PBE0 run on wurtzite aluminum nitride (P6_3mc), Sc on the Al site adjacent to O on the N site finished: binding energy (positive if they attract) (O_N(+1) + Sc_Al(0) → O_N–Sc_Al(+1)) = 0.34 eV, binding energy (positive if they attract) (O_N(0) + Sc_Al(0) → O_N–Sc_Al(0)) = 0.84 eV, binding energy (positive if they attract) (O_N(-1) + Sc_Al(0) → O_N–Sc_Al(-1)) = 0.66 eV
HSE06 hybrid DFT run on HoCuS2 (Pnma), Mg on Cu's site (remark: 4f levels left out) finished: transition level above valence band (+1/0) = 2.58 eV, transition level below conduction band (+1/0) = 0.05 eV